{"formula": "amorphous In-Ga-Zn-O (In:Ga:Zn = 2:1:2)", "case": "Ga atom (neighbours O at 1.82, 1.82, 1.90 and 1.95 Å; nearest metal Ga at 2.79 Å; 1.64 Å from the defect) at an O vacancy (charge +2; the missing O was bonded to 2 In, 1 Ga and 1 Zn; nearest metals Ga at 1.6 Å, Zn at 1.9 Å, In at 2.5 Å, In at 2.7 Å and In at 3.3 Å)", "xc": "r2SCAN meta-GGA", "remark": "such values missed their lab check; a learned potential made the glass; includes a lasting rearrangement of the glass", "quadrupole coupling C_Q of ⁷¹Ga [MHz]": -19.7, "field-gradient asymmetry η": 0.78}
{"formula": "alpha-Al2O3", "sg": "R-3c", "case": "Ru on Al's site, charge +1, spin 1, about C1 symmetry, nucleus: O with 3 Al at 1.86 to 2.02 Å and 1 Ru at 1.95 Å, 1.95 Å from the atom with the most spin", "xc": "HSE06 hybrid DFT", "principal ¹⁷O hyperfine value (smallest in size) [MHz]": -2.82, "principal ¹⁷O hyperfine value (middle in size) [MHz]": 5.36, "principal ¹⁷O hyperfine value (largest in size) [MHz]": -10.7, "core-polarization part of the isotropic ¹⁷O hyperfine coupling [MHz]": 4.60}
{"formula": "monoclinic HfO2", "sg": "P21/c", "case": "hafnium-site osmium, charge -3, spin 1/2, about C1 symmetry, nucleus: O with 1 Os at 2.01 Å and 3 Hf at 2.07 to 2.22 Å, 2.01 Å from the atom with the most spin", "xc": "PBEsol on HSE06 geometries", "remark": "this charge is never the stable one; the sign means little, as η is near 1", "quadrupole coupling eQVzz/h of ¹⁷O [MHz]": 1.80}
{"formula": "an extra Ir atom in amorphous WO3", "case": "mean over cells' lowest sites", "xc": "r2SCAN meta-GGA", "remark": "not checked against measurements; a learned potential made the glass; charge or spin leaves the guest in some cells; an electronic state is unsure", "transition level above valence band (+2/+1) [eV]": 2.28}
{"formula": "gaseous MoCl3(OtBu)", "case": "name: (tert-butoxo)trichloromolybdenum", "xc": "binary-encounter-Bethe (BEB) theory on G0W0 levels//ωB97X-D3(BJ)", "remark": "not checked against measurements", "electron-impact ionization rate coefficient (Maxwellian electrons, kT = 2 eV) [m³/s]": 6.1e-16, "electron-impact ionization rate coefficient (Maxwellian electrons, kT = 3 eV) [m³/s]": 5.2e-15, "electron-impact ionization rate coefficient (Maxwellian electrons, kT = 5 eV) [m³/s]": 3.6e-14, "electron-impact ionization rate coefficient (Maxwellian electrons, kT = 10 eV) [m³/s]": 1.9e-13}
{"formula": "protolytic elimination of HBr from BBr3 + CH3SH to form BBr2SCH3 in the gas phase", "xc": "ωB97X-D3(BJ)", "activation entropy at 298 K and 1 bar (from separated reactants, singlet path) [J/(mol K)]": -160.8, "zero-point contribution to the activation enthalpy (from separated reactants, singlet path) [kJ/mol]": -4.6}
{"formula": "amorphous indium gallium oxide with an atomic In:Ga ratio of 2:1", "case": "Ga atom (with a share of the trapped electrons; neighbours O at 1.90, 1.91 and 1.92 Å; nearest metal Ga at 2.55 Å; 1.57 Å from the defect) at an O vacancy (charge 0; the missing O was bonded to 2 In and 2 Ga; nearest metals Ga at 1.6 Å, Ga at 1.7 Å, In at 2.6 Å, In at 2.8 Å and Ga at 3.4 Å)", "xc": "r2SCAN ΔSCF", "remark": "not checked against measurements; a learned potential made the glass; includes a lasting rearrangement of the glass", "core-level Ga 2p binding-energy shift (relative to its element's mean in the defect-free film) [eV]": 0.08}
{"formula": "diffusion of the Si self-interstitial along the (112)[1-10] symmetric tilt grain boundary in C11b MoSi2", "xc": "RPBE", "remark": "not checked against measurements", "migration barrier in the easiest direction minus the bulk's, plus the segregation energy [eV]": -3.14}
{"formula": "polar orthorhombic (Pca21) ZrO2 with Sr on 6.25% of the cation sites and compensating vacancies on 3.12% of the O sites", "case": "clamped to the polar phase's (001) plane at 0% biaxial strain, in its own lowest orientation, one quasi-random Zr30Sr2O62 cell", "xc": "r2SCAN meta-GGA", "remark": "not checked against measurements", "energy relative to the polar Pca21 film [meV per formula unit]": 0.0}
{"formula": "amorphous In-Ga-Zn-O (In:Ga:Zn = 1:3:6)", "case": "Zn atom (bonded to 4 O; 2.34 Å from the defect) at interstitial H (charge +1; as a hydroxyl; nearest metals Zn at 2.3 Å, Zn at 2.4 Å, Zn at 2.5 Å, Zn at 2.6 Å and In at 2.8 Å)", "xc": "r2SCAN meta-GGA", "remark": "not checked against measurements; a learned potential made the glass; includes a lasting rearrangement of the glass; without the cell's charged background, about 0.2 eV higher per unit of positive charge; with the core hole its sign may differ", "initial-state Zn 1s binding-energy shift (relative to its element's mean in the defect-free film) [eV]": 0.43, "initial-state Zn 1s binding-energy shift (relative to the same atom without the defect) [eV]": 0.14}
{"formula": "gas-phase protolysis MoH(NH2)Cp2 + NH3 → Mo(NH2)2Cp2 + H2", "xc": "r2SCAN-D4//ωB97X-D3(BJ)", "remark": "the same calculation in ωB97M-V missed its lab check on transition metals' reaction enthalpies", "reaction enthalpy at 298 K [kJ/mol]": 48.0}
{"formula": "gaseous Pd(OH)(hfac)", "case": "name: (hexafluoroacetylacetonato)(hydroxo)palladium", "xc": "ωB97M-V//ωB97X-D3(BJ)", "remark": "not checked against measurements", "vertical ionization energy [eV]": 9.51, "adiabatic ionization energy [eV]": 9.31, "vertical electron affinity [eV]": 2.20, "adiabatic electron affinity [eV]": 2.90, "anion vertical detachment energy [eV]": 3.56}
{"formula": "Br-terminated Si(100)-(2×1) (one Br per dimer atom)", "case": "one impact of a neutral 5 eV F atom, straight down the normal, aimed 0.93 Å off the Br atom sitting 2.1 Å above the top and 0.70 Å off the Si atom at the top, slab at 0 K, at the point of strongest force on the projectile", "xc": "PBEsol on r2SCAN geometries", "remark": "not checked against measurements; one trajectory, not a mean", "potential energy (relative to the slab at rest and the projectile far away) [eV]": 1.61}
{"formula": "the reaction NH2N* → NH2* + N* on Pt(111)", "xc": "rev-vdW-DF2", "remark": "this method missed its lab check", "activation barrier from the adsorbed reactant [eV]": 1.07}
{"formula": "zinc-blende ZnS(110) with one H2S per top-layer Zn, one third dissociated to SH + H", "case": "surface S atom (bonded to 2 H and Zn; donating an H bond to Br, donating an H bond to S; level with the adsorbate-free surface's top heavy atom) beside reacted HBr (split into Br (on Zn) and H (on S)), adsorbed at a surface density of 0.82 × 10¹⁴ per cm²", "xc": "r2SCAN+rVV10", "remark": "the surface is metastable, as it has a lower form; other products may be lower", "shortest bond length S-H [Å]": 1.37, "longest bond length S-H [Å]": 1.39, "bond length S-Zn [Å]": 2.40, "hydrogen-bond length from H to its acceptor (donated to S) [Å]": 2.37, "hydrogen-bond length from H to its acceptor (donated to Br) [Å]": 2.23}
{"formula": "the reaction Co(iPr-dad)2* → Co(CH3CH(CH3)NCHCNCH(CH3)CH3)(iPr-dad)* + H* on Si-terminated CoSi2(111) precovered with 4.0 CH3 per nm²", "case": "1.49 nm² cell, iPr-dad: 1,4-diisopropyl-1,4-diazabutadiene", "xc": "harmonic transition-state theory on RPBE//rev-vdW-DF2", "remark": "the layer rearranges into a higher form than its reference, and a lower one may exist; any barrier to entering the layer is left out; may be too fast, as any rise to the separated fragments isn't counted", "log10 of the reaction probability per collision from the gas (300 °C, if the layer doesn't block it)": -25.6}